DFT results

Q: What does GGA-PBEsol give for Ba3V2O7 [#139] (remark: doubtful)?
A: The E_f is -2.84 eV/atom.

Q: What does MS1 give for Cu5SnSi [#123] (remark: doubtful: it includes the strain energy of another functional's geometry)?
A: The E_f is 0.02 eV/atom.

Q: What does PBEsol+D3 give for CsCdZn3As3 [#25]?
A: The E_f is -0.24 eV/atom.

Q: What does r²SCAN give for HfZrSbAs [#156]?
A: The E_f is -1.04 eV/atom.

Q: What does PET-MAD-S 1.6+D3(BJ) (machine-learned potential) give for C18Cl12 [#15]?
A: The E_f is -0.04 eV/atom.

Q: What does r²SCAN-L give for Al13P2 [#166] (remark: doubtful: it includes the strain energy of another functional's geometry)?
A: The E_f is 0.07 eV/atom.

Q: What does LDA give for Cr2NiAg [#123]?
A: The E_f is 0.44 eV/atom.

Task: estimate the GGA-PBEsol result for V4WC4N [#166].
Answer: E_f -0.53 eV/atom

Q: What does rVV10 give for C3H20N4Se10 [#42]?
A: The E_f is -0.03 eV/atom.

Task: estimate the SevenNet-l3i5 (machine-learned potential) result for MgSc2HfO6 [#187].
Answer: E_f -3.15 eV/atom

Task: estimate the WC result for Sb2Se3 [#167] (remark: doubtful: it includes the strain energy of another functional's geometry).
Answer: E_f -0.15 eV/atom
As measured, Sb2Se3 (Pnma) has a formation enthalpy of -127.7 kJ/mol (298 K).

Task: estimate the HSE result for CsRbPb2Br6 [#123].
Answer: E_f -1.42 eV/atom